At the transition-state theory on HSE06-D3(BJ)//r2SCAN+rVV10 with a ωB97M-V cluster correction level, the etch step (*Si)3Si(CH3) + HF(g) → (*Si)2SiF(CH3) + *SiH (HF breaking the Si-Si back bond) on Si(111), with one CH3 on each top Si atom (1.15 nm² cell) (remark: r2SCAN+rVV10 missed its lab check on barriers; a lower path may exist) shows a common logarithm of the rate in s⁻¹ per empty site for crossing the barrier from the gas at 1 Torr and 25 °C of -36.2, a common logarithm of the rate in s⁻¹ per empty site for crossing the barrier from the gas at 1 Torr and 250 °C of -19.5 and a common logarithm of the rate in s⁻¹ per empty site for crossing the barrier from the gas at 1 Torr and 600 °C of -10.5.
At the transition-state theory on ωB97M-V//r2SCAN+rVV10 level, the reaction O-Zr(NMe2)3* + NH3 → O-Zr(NH2)(NMe2)2* + HNMe2 (co-reactant's ligand exchange; following O-H* + Zr(NMe2)4 → O-Zr(NMe2)3* + HNMe2; the grafted Zr is bonded to one O and one OH of the surface) on α-cristobalite SiO2(101) surface with a single-silanol density of 4.9 nm⁻² (lateral cell area of 1.63 nm²) (remark: r2SCAN+rVV10 missed its lab check on barriers; a barrierless path may exist; a lower path may exist) shows a lg(r/s⁻¹) per free surface site, gas → TS, 1 Torr, 100 °C of -4.2, a lg(r/s⁻¹) per free surface site, gas → TS, 1 Torr, 200 °C of -3.0, a lg(r/s⁻¹) per free surface site, gas → TS, 1 Torr, 300 °C of -2.2, a lg(r/s⁻¹) per free surface site, gas → TS, 1 Torr, 400 °C of -1.6, a lg(k/s⁻¹), adsorbed state → TS, at 100 °C of -2.5 and a lg(k/s⁻¹), adsorbed state → TS, at 200 °C of 0.6.